First-principles data

Sc2VTe5 [C2, no. 5] by r²SCAN+rVV10 -> largest local moment 2.39 μB, μ0M 0.00 T, energy advantage of parallel spin alignment over the best alternative arrangement -10 meV per magnetic atom
AuRuF7 [P21/c, no. 14] by a learned potential, on a structure that the potential relaxed and DFT didn't -> MLIP-relaxed volume (no DFT relaxation) 14.61 Å³/atom, E_f (MLIP energy and geometry, not DFT-relaxed) -1.326 eV atom⁻¹, MLP-predicted formation energy with respect to competing phases for a structure relaxed by the MLP only, without DFT 21 meV/atom